Simulation summary

Hf₂Cu₂GeSiBiSb (space group I2₁2₁2₁) | HSE06 | average DOS within approximately ±0.4 eV of the Fermi level 0.192 states/eV per atom
W₄Te₅S₃ (space group Cm) | rVV10 | directionally averaged hole effective mass (harmonic mean) 1.524 m₀ | Hill shear modulus 28.72 GPa | aggregate Young's modulus Y (VRH) 70.88 GPa | maximum phonon frequency at Γ (simulation cell) 365.2 cm⁻¹ | E_mix (ref. WS₂ and WTe₂, both P63/mmc) 31.00 meV atom⁻¹ | ν (Hill average) 0.234
RuNi (space group P3m1), Cu_Ni center (site 3 of 4), 25% Cu doping | optB86b-vdW | average DOS within approximately ±0.4 eV of the Fermi level 1.215 states/eV per atom
Tb₂Fe₂CSi₂ (space group C2/m), (010)-oriented surface, 3.9 Å thin film | PBEsol | mean distance to the closest neighbouring atom 2.085 Å | distance between the top and bottom atomic planes of the slab 2.404 Å | shortest interatomic distance 1.723 Å
CaIrB (space group C2/m), (110) surface, 10.9 Å film | HISS | electron work function 3.67 eV
InGa₅N₃As₃ (space group P3m1), Si_N center (site 1 of 3), substituted fraction x = 1/12 | r2SCAN | lattice constant a 3.683 Å | unit-cell edge length c 18.35 Å | average nearest-neighbor distance at the 4-coordinate dopant site 2.350 Å | ΔV/V (per-atom volumes) 3.480 %
BaScAuS3 (space group P21/m) | HSE06 | lattice constant a 8.056 Å | b-axis length 3.967 Å | unit-cell edge length c 9.109 Å | density ρ 5.685 g/cm^3 | mean distance to the closest neighbouring atom 2.623 Å | angle between the a and c axes of the conventional cell 107.4 °
CoAsS (space group Pca21), (010) surface, 5.5 Å film | HSEsol | electron affinity (EA) 4.46 eV
HfNi₂B₂ (space group I4/mmm), (100)-oriented surface, 5.1 Å thin film | r2SCAN | electron work function 4.46 eV
MoRuGe2 (space group P21) | EV93 | average DOS within approximately ±0.4 eV of the Fermi level 0.673 states/eV per atom
LuF3 (space group Pm-3m), neutral H interstitial, 32-atom cell, Lu-rich | HSE06 | formation energy E_f 2.30 eV
Ti₃CuPt₂ (space group P4/mmm) | r2SCAN+SOC | average DOS within approximately ±0.4 eV of the Fermi level 1.073 states/eV per atom
HfPtSi (space group P2₁/m), (010)-oriented surface, 7.8 Å thin film | PBEsol | electron work function 4.56 eV
Mn₂Fe₃Al₄ (space group P3̄m1), (101̄0)-oriented surface, 7.1 Å thin film | PBEsol+DMFT | calculated band gap 0.00 eV
MoNi₂Si₃ (space group Pmc2₁), vanadium substitutional on Mo, substituted fraction x = 1/4 | r2SCAN | average DOS within approximately ±0.4 eV of the Fermi level 0.269 states/eV per atom
Ni3Sn (space group P63/mmc), (10-10) surface, 4.5 Å film | r2SCAN | electron work function 4.61 eV